Calculated properties

HISS gives oxygen vacancy with incorporated hydrogen near the interface of amorphous SiO2 on amorphous InGaZnO4, model 2 (a-InGaZnO4 side of interface 2, d = 3.4 Å) (remark: one site in one model; a metastable level in HSE06; the passivant doesn't stay bonded at the defect; includes a wider rearrangement of the stack; the same calculation in HSE06 missed its lab check) an ε(+2/+1) − E_VBM, a-InGaZnO4 of 2.31 eV.

r2SCAN predicts that oxygen-vacancy–sulfur complex near the interface of an amorphous Al2O3 film on amorphous InGaZnO4 (a-Al2O3 side of interface 1, d = 5.1 Å) (remark: one site in one model; a metastable level in HSE06; the same calculation in HSE06 missed its lab check) has an ε(+2/+1) − E_VBM, a-InGaZnO4 of 1.44 eV and an ε(+1/0) − E_VBM, a-InGaZnO4 of 0.49 eV.